{"compound": "InGaZnO4 with an amorphous structure", "system": "Zn atom (bonded to 4 O; 2.78 Å from the defect) at an O vacancy (charge 0; the missing O was bonded to 2 In and 2 Zn; nearest metals In at 1.4 Å, Zn at 1.8 Å, In at 2.4 Å, Zn at 2.8 Å and In at 3.8 Å)", "method": "HSE06 on r2SCAN geometries", "remark": "such values missed their lab check; a learned potential made the glass", "⁶⁷Zn C_Q [MHz]": 29.4}